DFT results

## Ti4N4SO in Cm, monoclinic
GGA-PBEsol results
electron band mass: 1.02 m_e